Simulation summary

We ran r²SCAN on mode I cleavage on (001) in tetragonal SiO2 (silica) (P42/mnm) (structure type: rutile, bulk interlayer distance at the cut: 1.33 Å, termination: Si + O on each side) and found that its traction (at a rigid opening of 0.15 Å) is 47.7 GPa, its traction (at a rigid opening of 0.3 Å) is 71.0 GPa, its traction (at a rigid opening of 0.45 Å) is 78.4 GPa, its traction (at a rigid opening of 0.6 Å) is 76.4 GPa, its traction (at a rigid opening of 0.8 Å) is 66.1 GPa and its traction (at a rigid opening of 1.05 Å) is 49.6 GPa. When mode I cleavage on (0001) in trigonal HfSe2 (hafnium diselenide) (P-3m1) (1T, interplanar spacing at the cut 3.10 Å, Se outermost on both halves) is calculated with r²SCAN+rVV10, the traction (at a rigid opening of 0.15 Å) is 0.74 GPa, the traction (at a rigid opening of 0.3 Å) is 1.17 GPa, the traction (at a rigid opening of 0.45 Å) is 1.38 GPa, the traction (at a rigid opening of 0.6 Å) is 1.46 GPa, the traction (at a rigid opening of 0.64 Å) is 1.46 GPa and the traction (at a rigid opening of 0.8 Å) is 1.42 GPa. When (10-10) cleavage with O replacing N atoms at the fracture plane in hexagonal TaN (tantalum nitride) (P-6m2) (WC-type, O at 2.95 atoms/nm² (1 per 4 primitive cells of the plane), neutral cell, cleavage between planes 1.70 Å apart, N outermost on one fracture face and Ta on the other) is calculated with r²SCAN (remark: r2SCAN probably overstates the clean faces' magnetism), the traction (at a rigid opening of 2.2 Å) is 0.79 GPa. When cleavage through a sheet of interstitial H in the (111) plane of Ir (Fm-3m) (15.63 H per nm² or 1 per primitive cell of the plane, neutral cell, cut between atomic planes 2.22 Å apart) is calculated with r²SCAN, the traction (at a rigid opening of 2.2 Å) is 1.68 GPa. We ran r²SCAN on mode I cleavage on (211) in cubic FeAl (iron monoaluminide) (Pm-3m) (cleaved between atomic layers 1.16 Å apart, each surface terminated by both Fe and Al) (remark: a lower, probably false magnetic state was set aside) and found that its traction (at a rigid opening of 0.15 Å) is 20.1 GPa, its traction (at a rigid opening of 0.3 Å) is 31.3 GPa, its traction (at a rigid opening of 0.45 Å) is 36.9 GPa, its traction (at a rigid opening of 0.6 Å) is 38.5 GPa, its traction (at a rigid opening of 0.8 Å) is 36.8 GPa and its traction (at a rigid opening of 1.05 Å) is 31.8 GPa. We ran r²SCAN on (100) cleavage through a layer of interstitial He in cubic Mo (molybdenum) (Im-3m) (1 He per 4 primitive in-plane unit cells (planar density 2.52 × 10¹⁴ cm⁻²), electrically neutral cell, fracture plane between layers initially 1.58 Å apart) (remark: r2SCAN probably overstates the clean faces' magnetism) and found that its traction (at a rigid opening of 0.25 Å) is 22.3 GPa, its traction (at a rigid opening of 0.45 Å) is 29.5 GPa, its traction (at a rigid opening of 0.65 Å) is 31.4 GPa, its traction (at a rigid opening of 0.9 Å) is 29.3 GPa, its traction (at a rigid opening of 1.4 Å) is 21.4 GPa and its traction (at a rigid opening of 2.2 Å) is 10.2 GPa. When mode I cleavage on (111) in cubic SrTiO3 (STO) (Pm-3m) (Pm-3m perovskite, cleavage through an atomic plane with its atoms shared between the two fracture surfaces, O termination on one side, mixed Sr and O termination on the other) is calculated with r²SCAN (remark: in r2SCAN the structure is unstable, or nearly so, even before it's strained; this cut was chosen for its relaxed work, and a flat one may break fewer bonds), the traction (at a rigid opening of 1.4 Å) is 19.9 GPa, the traction (at a rigid opening of 1.9 Å) is 11.0 GPa, the traction (at a rigid opening of 2.6 Å) is 4.48 GPa and the traction (at a rigid opening of 3.6 Å) is 1.26 GPa. When (001) cleavage with Al replacing Si atoms at the fracture plane in tetragonal MoSi2 (molybdenum disilicide) (I4/mmm) (C11b structure, 2.44 Al per nm² or 1 per 4 primitive cells of the plane, charge-neutral cell, cleaved between atomic planes 1.33 Å apart, Si-terminated on both sides) is calculated with r²SCAN, the traction (at a rigid opening of 0.25 Å) is 25.4 GPa, the traction (at a rigid opening of 0.45 Å) is 32.5 GPa, the traction (at a rigid opening of 0.61 Å) is 33.7 GPa, the traction (at a rigid opening of 0.65 Å) is 33.7 GPa, the traction (at a rigid opening of 0.9 Å) is 30.9 GPa and the traction (at a rigid opening of 1.4 Å) is 19.4 GPa. When (111) cleavage with Zr replacing Rh atoms at the fracture plane in cubic Rh (rhodium metal) (Fm-3m) (1 Zr per 4 primitive in-plane unit cells (planar density 4.0 × 10¹⁴ cm⁻²), electrically neutral cell, fracture plane between layers initially 2.19 Å apart) is calculated with r²SCAN (remark: r2SCAN probably overstates the clean faces' magnetism), the traction (at a rigid opening of 0.25 Å) is 27.0 GPa, the traction (at a rigid opening of 0.45 Å) is 32.4 GPa, the traction (at a rigid opening of 0.5 Å) is 32.6 GPa, the traction (at a rigid opening of 0.65 Å) is 31.4 GPa, the traction (at a rigid opening of 0.9 Å) is 26.6 GPa and the traction (at a rigid opening of 1.4 Å) is 15.8 GPa. When mode I cleavage on (001) in tetragonal CuAu (P4/mmm) (L1_0 phase, Cu/Au terminations, interlayer spacing of 1.79 Å at the cleavage plane) is calculated with r²SCAN, the traction (at a rigid opening of 0.15 Å) is 9.56 GPa, the traction (at a rigid opening of 0.3 Å) is 15.4 GPa, the traction (at a rigid opening of 0.45 Å) is 18.4 GPa, the traction (at a rigid opening of 0.6 Å) is 19.0 GPa, the traction (at a rigid opening of 0.8 Å) is 17.8 GPa and the traction (at a rigid opening of 1.05 Å) is 14.7 GPa. We ran r²SCAN on mode I cleavage on (110) in cubic CeO2 (cerium dioxide) (Fm-3m) (fluorite structure, cleaved between atomic layers 1.92 Å apart, both surfaces terminated by Ce and O) and found that its traction (at a rigid opening of 0.15 Å) is 12.0 GPa, its traction (at a rigid opening of 0.3 Å) is 18.0 GPa, its traction (at a rigid opening of 0.45 Å) is 20.1 GPa, its traction (at a rigid opening of 0.52 Å) is 20.3 GPa, its traction (at a rigid opening of 0.6 Å) is 20.1 GPa and its traction (at a rigid opening of 0.8 Å) is 18.2 GPa. We ran r²SCAN on (111) cleavage through a layer of interstitial C in cubic CoSi2 (cobalt disilicide) (Fm-3m) (fluorite-type structure, 2.05 C per nm² (1 per 4 primitive surface cells), charge-neutral cell, cleaved between atomic planes 1.53 Å apart, Si-terminated on both sides) and found that its traction (at a rigid opening of 0.25 Å) is 25.5 GPa, its traction (at a rigid opening of 0.45 Å) is 29.5 GPa, its traction (at a rigid opening of 0.65 Å) is 27.3 GPa, its traction (at a rigid opening of 0.9 Å) is 21.3 GPa, its traction (at a rigid opening of 1.4 Å) is 8.34 GPa and its traction (at a rigid opening of 2.2 Å) is 2.17 GPa. When mode I cleavage on (001) in orthorhombic Ni2Si (dinickel silicide) (Pnma) (isostructural with Co2Si, b axis shortest and c longest, split between layers 0.63 Å apart to give two nickel-terminated surfaces) is calculated with r²SCAN, the traction (at a rigid opening of 1.05 Å) is 24.7 GPa, the traction (at a rigid opening of 1.4 Å) is 16.4 GPa, the traction (at a rigid opening of 1.9 Å) is 9.25 GPa, the traction (at a rigid opening of 2.6 Å) is 4.11 GPa and the traction (at a rigid opening of 3.6 Å) is 1.21 GPa. When cleavage on the (01-12) plane of SiC (P63mc) (4H polytype, a corrugated cut whose sides interlock by 0.10 Å, with C outermost on one side and Si on the other) is calculated with r²SCAN, the traction (at a rigid opening of 1.05 Å) is 55.1 GPa, the traction (at a rigid opening of 1.4 Å) is 31.2 GPa, the traction (at a rigid opening of 1.9 Å) is 10.7 GPa, the traction (at a rigid opening of 2.6 Å) is 2.24 GPa and the traction (at a rigid opening of 3.6 Å) is 0.58 GPa.